Computed values

monoclinic hafnium oxide, nearest-neighbor Sn$_\text{Hf}$–Sn$_\text{Hf}$ pair, charge -1, spin 1/2, about C1 symmetry, nucleus: O with 3 Hf at 2.14 to 2.19 Å and 1 Sn at 2.30 Å, 2.3 Å from the atom with the most spin / PBEsol on HSE06 geometries (remark: this charge is never the stable one) / isotropic ¹⁷O hyperfine coupling a -90.3 MHz / axial ¹⁷O hyperfine coupling b (A∥ = a + 2b) -12.3 MHz / quadrupole coupling eQVzz/h of ¹⁷O -1.14 MHz / net spin on the atom (in its Voronoi cell) 0.096 electrons
alpha-Al2O3 (R-3c), Ge on Al's site next to N on O's site, charge +1, spin 1/2, about C1 symmetry, nucleus: O with 4 Al at 1.86 to 2.05 Å, 2.7 Å from the atom with the most spin, mean of 2 alike / r2SCAN on HSE06 geometries (remark: in a test radical the isotropic part was over 25% off the all-electron value) / isotropic ¹⁷O hyperfine coupling a -15.0 MHz / axial ¹⁷O hyperfine coupling b (A∥ = a + 2b) -8.46 MHz
monoclinic zirconia (P2$_{1}$/c), nearest-neighbor Hf$_\text{Zr}$–Nb$_\text{Zr}$ pair, charge -1, spin 1, about C1 symmetry, nucleus: O with 2 Zr at 2.01 to 2.09 Å and 1 Nb at 2.14 Å, 2.14 Å from the atom with the most spin / DD-PBE0 on HSE06 geometries / isotropic ¹⁷O hyperfine coupling a 3.15 MHz / axial ¹⁷O hyperfine coupling b (A∥ = a + 2b) -1.33 MHz / quadrupole coupling eQVzz/h of ¹⁷O -1.39 MHz / net spin on the atom (in its Voronoi cell) 0.070 electrons